Simulation summary

## Nb$_{2}$FeRh$_{9}$ (P4/mmm)
r2SCAN meta-GGA results
average DOS within approximately ±0.4 eV of the Fermi level: 0.696 states/eV per atom
spin polarization near the Fermi level: 8.34 %
highest spin magnetic moment among all atomic sites: 3.350 μB

## InSb-IV (Cmcm), Mn substituting for In (site 2 of 2), 1 in 12
PBEsol+DMFT results
largest long-lived d-shell local moment in the paramagnetic state: 4.117 μB
instantaneous d-shell moment (maximum over sites): 4.196 μB

## Au$_{8}$Ag$_{3}$Ga$_{2}$ (Cmmm), neutral Ag vacancy (10-fold site), calculated in a cell of 26 atoms
r2SCAN meta-GGA results
avg. 1NN radial relaxation around the defect (+ outward, − inward): -0.031 Å
displacement d$_{max}$ of the most displaced host atom: 0.087 Å

## IrNi$_{5}$PtAg (I2$_{1}$2$_{1}$2$_{1}$)
GGA-PBEsol results
calculated band gap: 0.0 eV

## WMoRu4Ir2 (Amm2), neutral Ru-on-Ir antisite, 32-atom cell
r2SCAN-L results
average DOS within approximately ±0.4 eV of the Fermi level: 0.748 states/eV per atom

## In$_{2}$Ga$_{2}$ZnCuO$_{8}$ (Pm)
TM results
magnetic moment per atom: 0.1 Bohr magnetons per atom

## ScCrS$_{3}$ (R-3), Lu-on-Sc substitution, site fraction 1/6
optB88-vdW results
net μ$_{spin}$ per cell: 18 μB
highest spin magnetic moment among all atomic sites: 2.975 μB

## CaLa$_{2}$Ag$_{6}$ (P6/mmm), (10-10) surface, d$_{slab}$ = 14.3 Å
vdW-DF-cx results
average DOS within approximately ±0.2 eV of the Fermi level: 0.760 states/eV per atom

## ZrMo2SiC4 (P3m1), (11-20) surface, 8.5 Å film
HISS+SOC results
average DOS within approximately ±0.2 eV of the Fermi level: 0.193 states/eV per atom

## HfZrZn$_{4}$ (F-43m), Y-on-Hf substitution, site fraction 1/4
r2SCAN+rVV10 results
average DOS within approximately ±0.4 eV of the Fermi level: 0.873 states/eV per atom

## AgCuS (Cmcm), Mg substituting for Cu, 25% Mg
DFT-LDA results
calculated energy gap between occupied and unoccupied states: 0.000 eV

## Ca$_{2}$Pd$_{4}$CuAs$_{3}$ (P-4m2), neutral Pd vacancy (site 1 of 3), calculated in a cell of 30 atoms
r2SCAN+SOC results
average DOS within approximately ±0.4 eV of the Fermi level: 0.472 states/eV per atom